Computed values

When the second transition state in the aqueous cleavage of the Si-O bond of Si(OH)2-O in the ring Si(OH)2O(SiH2O) (a cluster model of strained SiO2) by HF with H3O⁺ (3 further explicit waters, etchant at 1 mol/L, its parts already together, associative path; at this point: Si-O breaks and H transfer) is calculated with ωB97M-V/SMD//B3LYP-D4, the Si-O Wiberg bond order (bond to the leaving group) is 0.38, the intrinsic atomic orbital charge on the central Si is 1.94 e and the intrinsic atomic orbital charge on the leaving O is -0.92 e.
We ran LAK on interstitial Cl in a stack of amorphous HfO2 between TiN(001) electrodes with 5.2 more O per nm² (2.3 Å from the electrode's outer plane at interface 1, 8.6×10¹³ per cm²) (remark: one site in one model; the defect moves or rebonds away from this site; includes a wider rearrangement of the stack; not checked against measurements) and found that its formation energy at the electrode's Fermi level (against Cl2 molecules) is 0.57 eV.